Calculated properties

[r²SCAN ΔSCF on r²SCAN+rVV10 geometries] α-cristobalite SiO2(101) with 4.9 single silanols per nm², C atom (in C2H5Cl3Mo; bonded to 2 H, C and Mo) of the adsorbed product of the step O-MoCl4* + BEt3 → O-MoEtCl3* + BEt2Cl (earlier: MoCl5 binds at O-H and loses Cl as HCl), coverage 0.61 per nm² (remark: not checked against measurements; the product may have lower forms): core-level C 1s binding-energy shift (relative to C bonded to 3 H and C in gaseous BEt3) = -0.42 eV, initial-state part of the C 1s shift (relative to C bonded to 3 H and C in gaseous BEt3) = 1.39 eV, final-state (screening) part of the C 1s shift (relative to C bonded to 3 H and C in gaseous BEt3) = -1.81 eV